First-principles data

[BLYP] Hf2MgO5 (Cmcm, #63), pressurized to 5 GPa: me* = 1.54 m_0
[PET-OMat-S (machine-learned potential)] Hg4Ni (Im-3m, #229), pressurized to 6 GPa (remark: without LO-TO splitting): highest Γ-point phonon frequency = 236 cm^-1
[TPSS] cubic double perovskite WCaSr2O6 (remark: doubtful: it includes the strain energy of another functional's geometry): ΔE relative to P21/c = 67.13 meV/atom
[DFT-PBE] Ta4Cr4Si7 (I4/mmm, #139): V/N = 13.8 Å³/atom
[PET-MAD-S 1.6 (machine-learned potential)] Sn2Au3Pd (C2/m, #12), (001) in-plane biaxial strain of +1.5%: V/N = 20.6 Å³/atom
[MACE-MPA-0 (machine-learned potential)] SnPb2Se3 (I4/mmm, #139), pressurized to 1 GPa: V/N = 28.8 Å³/atom
[rev-vdW-DF2] FeMnP2S6 (C2, #5), uniaxially strained by +2.25% along [010]: theoretical electronic band gap = 0.00 eV
[PET-OMat-S (machine-learned potential)] Ni3Ti4P8 (P-4m2, #115), biaxially strained by -2.4% in the (001) plane, cell otherwise fixed: strain energy = 16.81 meV/atom, ⟨σ∥⟩ (tension positive) = -8.832 GPa
[DFT-r2SCAN] L10 PdPt (remark: doubtful): DOS near EF (about ±0.4 eV) = 1.504 states/eV per atom, ΔE vs. R-3m order = 8.271 meV/atom
[DFT-PBE] Cu3CTe (Pmmm, #47) (remark: without LO-TO splitting): highest Γ-point phonon frequency = 667 cm^-1
[SevenNet-l3i5 (machine-learned potential)] RuCaO2Te (P4/mmm, #123): minimum optical phonon frequency ω_min at the Γ point (imaginary modes negative) = -179.5 cm^-1
[PBE+D3(BJ)] InCu2 (Amm2, #38) (remark: doubtful: it includes the strain energy of another functional's geometry): formation enthalpy = 0.12 eV per atom; vs experimental value: InCu2 (η, P63/mmc): formation enthalpy = -24 kJ/mol